DFT results

r²SCAN predicts that carbon at a Σ5 coincidence-site-lattice symmetric tilt boundary in fcc Cu, (310) plane and [001] tilt axis (1.24 at/nm² of solute) (remark: this method missed its lab check) has a segregation energy from its most stable site in bulk Cu (negative if bound) (most stable site) of -0.96 eV.